First-principles data

RPBE gives the (110) surface of chalcopyrite copper aluminum diselenide [I-42d] (4.0-Å-thick slab) a valence band maximum below the vacuum level of 5.6 eV.

PBE gives the (0001) surface of corundum-type gallium oxide (4.5-Å-thick slab) a valence band maximum below the vacuum level of 6.2 eV.

HSE06 gives a neutral Sn_Se center (site 3 of 4) in a sheet of Sn₂GeS₂Se₄ (27 atoms per supercell) (remark: doubtful) a valence band maximum below the vacuum level of 4.9 eV.

PBEsol gives the (110) surface of CsTlClI [P4mm] (10.5-Å-thick slab) a valence band maximum below the vacuum level of 5.0 eV.

rev-vdW-DF2 predicts that a sheet of SnAsSe3 [R-3] (1 layer) has a valence band maximum below the vacuum level of 5.5 eV.

PBE+D3(BJ) gives a (10-10) film of AlAs (about 14 Å thick, with Sb for the outermost As) a valence band maximum below the vacuum level of 4.4 eV.

SCAN gives the (10-11) surface of CoAlO3 [R-3] (7.9 Å film) a valence band maximum below the vacuum level of 6.5 eV.

LDA predicts that a 2D slab of CdCl₂ (cadmium chloride) [R-3m] (number of layers: 2) has a valence band maximum below the vacuum level of 8.2 eV.